Simulation summary

bare Al(100) surface, recoil ejection of Al from the surface, kick 50° from the outward normal at a random open azimuth to the Al atom, which has 8 Al-Al bonds to the surface and is outermost, 1.27 nm² cell at 0 K, one trajectory after a recoil of 7.923 eV | r²SCAN molecular dynamics | force pulling the Al back (at 10.91 fs) 0.22 eV/Å | force pulling the Al back (at 21.13 fs) -0.28 eV/Å | force pulling the Al back (at 31.61 fs) 0.39 eV/Å | force pulling the Al back (at 42.28 fs) 0.71 eV/Å | force pulling the Al back (at 54.71 fs) 0.84 eV/Å | force pulling the Al back (at 66.2 fs) 1.12 eV/Å
bare α-Al2O3(0001), recoil ejection of Al from the surface, Al atom 1.01 Å below the topmost atom, with 6 Al-O bonds to the surface, 25.2 eV recoil along the outward surface normal, 1.37 nm² cell, 0 K, single trajectory | r²SCAN molecular dynamics | force pulling the Al back (at 4.08 fs) 6.30 eV/Å | force pulling the Al back (at 8.41 fs) 3.05 eV/Å | force pulling the Al back (at 12.19 fs) 4.46 eV/Å | force pulling the Al back (at 17 fs) 6.60 eV/Å | force pulling the Al back (at 21.4 fs) 6.37 eV/Å | force pulling the Al back (at 27.4 fs) 4.07 eV/Å